Task: estimate the r2SCAN+rVV10 result for substitutional Mo on the Al site near the interface of amorphous Al2O3 on monolayer MoS2 (interface 1, depth 2.9 Å into a-Al2O3, 4 oxygen neighbors) (remark: one site in one model; shallow levels aren't counted).
Answer: stable charge state with the Fermi level at the VBM of monolayer MoS2 2 e and thermodynamically stable charge state q at E_F = E_c of monolayer MoS2 1 e